Simulation summary

Compound	Symmetry	System	Functional	Result	expt.
Sc4AlInN6	C2/m	-	GGA-PBEsol	mean In–neighbor distance (6 nearest neighbors) 2.305 angstrom; mean Al–neighbor distance (6 nearest neighbors) 2.138 angstrom	-
ordered W0.25Mo0.75N	No. 187	-	GGA-PBEsol	a 2.835 angstrom; lattice parameter c 11.35 angstrom	-
ordered Ga0.25Al0.75P	No. 1	neutral Ga_P defect (site 2 of 4), 32-atom cell	r²SCAN	mean outward displacement of first-shell atoms from the defect site 0.115 angstrom; displacement d_max of the most displaced host atom 0.142 angstrom	-
hydrophilite (CaCl2)	-	-	GGA-PBEsol	calculated band gap 5.37 eV	band gap 10.5 eV (single crystal, XPS and quantum yield)